First-principles data

* amorphous InGaZnO4 (cooled at 270 K/ps), O atom (bonded to 2 In and 2 Zn; 2.71 Å from the defect) at interstitial H (charge -1; as H on metal; nearest metals Zn at 1.6 Å, Zn at 2.0 Å, In at 2.7 Å, Ga at 2.8 Å and Zn at 3.1 Å): r²SCAN (remark: not checked against measurements; a learned potential made the glass; usually not the lowest form at this charge; includes a lasting rearrangement of the glass; without the cell's charged background, about 0.2 eV higher per unit of positive charge; with the core hole its sign may differ) O 1s binding energy shift in the initial-state approximation, relative to the O mean in the pristine film -0.34 eV, O 1s binding energy shift without final-state effects, relative to the same atom in the absence of the defect -0.07 eV